DFT results

With r²SCAN+rVV10//rev-vdW-DF2, we obtain for the reaction CH2C(CH2)NH* → CH2C(CH2)N* + H* on Ni-terminated δ-Ni2Si(100) (axes b < a < c) (remark: not checked against measurements) a reaction energy (each species adsorbed separately) of 0.15 eV.
Calculations on scission of chemisorbed SiI into I and Si adatoms on Si-terminated NbSi2(10-12) with RPBE//rev-vdW-DF2 (remark: not checked against measurements; a pose with a barely broken bond is lower) yield a reaction energy (each species adsorbed separately) of -0.15 eV.
Calculations on the reaction cyclo[CH(SiH)CHCHCHCH]* → (Cp)* + SiH* on Co/Si-terminated CoSi(100) with RPBE//rev-vdW-DF2 (remark: not checked against measurements) yield a reaction energy (each species adsorbed separately) of 0.18 eV.
Calculations on the reaction Mo(C6H6)* + O* → Mo(cyclo[CCHCHCHCHCH])* + OH* on Mo(111) with r²SCAN+rVV10//rev-vdW-DF2 (remark: this method puts whole depositions too far uphill) yield a reaction energy (each species adsorbed separately) of 0.38 eV.
Calculations on the reaction SiMe2(tBu)(NMe2) → C8H20NSi* + H* (by C-H scission; SiMe2(tBu)(NMe2) = (tert-butyl)(dimethylamino)dimethylsilane) on clean Ru(0001) surface (1.01 nm² periodic slab model) with RPBE//r²SCAN+rVV10 (remark: not checked against measurements) yield a reaction energy (from the separated reactants to the adsorbed products, with the surface annealed) of 0.52 eV.
With optB88-vdW//rev-vdW-DF2, we obtain for CH3C(O)2CHC(CH3)O* dissociation into CH3C(CH)O* and CH3C(O)O* on Ir(111) (remark: not checked against measurements) a reaction energy (each species adsorbed separately) of -1.22 eV.
With r²SCAN+rVV10//rev-vdW-DF2, we obtain for the surface dissociation step Si2Cl6* + * → SiCl2SiCl3* + Cl* on Ni/Si-terminated NiSi(111) (remark: not checked against measurements) a reaction energy (each species adsorbed separately) of -1.75 eV.
Calculations on the surface dissociation step CH3CCHCCH2* + * → CH3CCHCCH* + H* on Al/Ir-terminated IrAl(110) with RPBE//rev-vdW-DF2 (remark: not checked against measurements) yield a reaction energy (each species adsorbed separately) of -0.24 eV.
With r²SCAN+rVV10, we obtain for the reaction Si-O + H2O → Si-OH + H-O of one molecule with one Si-O bond in amorphous phase of Si4O5N2 (attack at the Si of one SiO4 unit, 1.62 Å bond taken as typical, leaving O shared by 2 Si with a bridging angle of 128°) (remark: this method missed its lab check on reaction energies; a learned potential made the glass; other bonds change too) a reaction energy (from the free gas and the empty glass, negative if favourable) of 0.51 eV.
With r²SCAN+rVV10//rev-vdW-DF2, we obtain for the reaction Al(CH3)2Cl2* + TaCl4* → Ta(CH3)Cl4* + Al(CH3)Cl2* on Al-terminated Al3Ta(110) (remark: this method puts whole depositions too far uphill; the program warned about an electronic state) a reaction energy (each species adsorbed separately) of 0.21 eV.
Calculations on the etch step (*N)3Si(NH2) + H2O(g) → (*N)3Si(OH) + NH3(g) (H2O replacing NH2) on amorphous Si3N4 with 4.3 NH2 and 4.3 NH per nm² (at the Si that starts bonded to N at 1.72, N at 1.75, N at 1.77 and N at 1.77 Å, whose 1.72 Å bond breaks, 1.16 nm² cell) with r²SCAN+rVV10 (remark: not checked against measurements; its edge-sharing tetrahedra may be unusually reactive; one patch of a glass that a learned potential made; one site of one small amorphous model; the surface is metastable, as it has a lower form) yield a reaction energy (from the separated reactants to the separated products) of -0.56 eV, a reaction energy (from the separated reactants to the adsorbed products, before desorption) of -0.81 eV and a desorption energy of the gaseous product of 0.25 eV.
Calculations on the reaction [C6H6N]* + MoO2Cl2 → Cl* + [C6H6N]MoO2Cl at a full inhibitor layer of aniline (bound by aniline + OH* → C6H6N* + H2O; 2.7 per nm²), less one molecule per cell, on OH-terminated amorphous TiO2 (4.1 OH nm⁻²) (1.46 nm² periodic slab model) with HSE06-D3(BJ)//r²SCAN+rVV10 (remark: not checked against measurements; one patch of a glass that a learned potential made) yield a reaction energy (from the separated reactants to the adsorbed products) of -1.43 eV.